Calculated properties

With PBEsol on HSE06 geometries, we obtain for the hydrogen interstitial next to a substitutional indium impurity at the hafnium site in monoclinic HfO<sub>2</sub> (charge -1, spin 1/2, about C1 symmetry, nucleus: Hf with 7 O at 2.10 to 2.24 Å and 1 H at 2.38 Å, with the most spin) (remark: hardly checked against measurements for such a metal; this charge is never the stable one; the orbital term is left out, and may be large; the isotropic part lacks core polarization) an isotropic component of the ¹⁷⁷Hf hyperfine tensor of 4.28 MHz and a ¹⁷⁷Hf dipolar HFC A<sub>dip</sub> (A∥ = A<sub>iso</sub> + 2A_dip) of 6.48 MHz.